First-principles data

r2SCAN run on trigonal NbWMn4 intermetallic (space group P-3m1) finished: volume = 14.0 Å³ per atom
r2SCAN run on tetragonal Hf2VPd intermetallic (space group P4/mmm) finished: calculated band gap with spin-orbit coupling = 0.00 eV
HSE06 run on cubic Pb2Pm2O7 (lead promethium oxide) (space group Fd-3m) (remark: 4f levels left out) finished: calculated least direct gap = 2.22 eV, calculated band gap with spin-orbit coupling = 2.19 eV, calculated least direct gap with spin-orbit coupling = 2.19 eV
r2SCAN run on orthorhombic Zr2TaCo2 intermetallic (space group Immm) (remark: metallic, and in good metals electrons carry most of the heat) finished: bulk over shear modulus = 3.78, longitudinal sound speed = 4.85 km/s, transverse sound speed = 2.14 km/s, mean sound speed = 2.42 km/s, Debye temperature = 281 K, minimum lattice thermal conductivity = 0.77 W/(m K)
r2SCAN run on rhombohedral Tl2ThU3O12 (thallium thorium uranium oxide) (space group R-3m) finished: nearest neighbours (U–O) = 2.01 Å, nearest neighbours (Th–O) = 2.31 Å, nearest neighbours (Tl–O) = 2.92 Å
r2SCAN run on rhombohedral Mg4IrCu2 intermetallic (space group R-3m) finished: interband ε2 (3 eV) = 7.2, interband ε2 (5 eV) = 4.0
r2SCAN run on orthorhombic SrYbAl3O7 (strontium ytterbium aluminum oxide) (space group Cmm2) finished: sizes of spin moments (with spin-orbit coupling, Yb) = 0.85 μB, net spin moment (with spin-orbit coupling) = 0.92 μB per formula unit
r²SCAN+rVV10 run on monoclinic C15H10O3 (space group Cc) finished: hole mass (along a) = 2.8 m_e, hole mass (normal to the ab plane) = 7.5 m_e
r²SCAN+rVV10 run on orthorhombic BaLa4Se6 (barium lanthanum selenide) (space group Cmcm) finished: band centre from the Fermi level (filled shells, Se 4p) = -3.69 eV
r2SCAN run on Ba2Sr(BO3)2 (space group R-3m) finished: energy above hull = 7 meV/atom, cohesive energy = 6.25 eV/atom, density = 4.83 g/cm³
r²SCAN+rVV10 run on orthorhombic Cs3InSb2 (cesium indium antimonide) (space group Ibam) finished: electron density of states mass = 0.21 m_e, effective density of conduction states at 300 K = 2.4e+18 per cm³, distance to the next conduction band = 0.47 eV, hole mass = 1.7 m_e, hole density of states mass = 2.6 m_e, effective density of valence states at 300 K = 1.1e+20 per cm³
r2SCAN run on Sc4ZrNi2Bi (space group I4/mcm) finished: mean Bader charge (Sc) = 1.32 e, mean Bader charge (Zr) = 0.93 e, mean Bader charge (Ni) = -2.09 e, mean Bader charge (Bi) = -2.03 e
r²SCAN+rVV10 run on monoclinic SrTa2S6 (strontium tantalum sulfide) (space group C2/m) finished: gap slope with pressure = -57.0 meV/GPa, calculated gap slope with log volume = 2.63 eV, calculated least direct gap slope with log volume = 1.86 eV, hydrostatic bulk modulus = 46.0 GPa
r2SCAN run on tetragonal Sr4Ca3Zn intermetallic (space group P4/mmm) finished: elastic constant (C11) = 30.8 GPa, elastic constant (C12) = 5.7 GPa, elastic constant (C13) = 13.2 GPa, elastic constant (C33) = 21.0 GPa, elastic constant (C44) = 12.2 GPa, elastic constant (C66) = 5.7 GPa
r²SCAN+rVV10 run on monoclinic La6Bi5Te (lanthanum bismuth telluride) (space group C2/m) finished: shear modulus = 31.1 GPa, Young's modulus = 78.4 GPa, Poisson ratio = 0.26, density = 7.73 g/cm³, hydrostatic bulk modulus = 54.6 GPa, universal anisotropy index = 1.8
r2SCAN run on hexagonal Er5NiPb3 intermetallic (space group P6_3/mcm) finished: colour CIELAB (L*) = 74, colour CIELAB (a*) = 5, colour CIELAB (b*) = -4, colour CIELAB (C*) = 6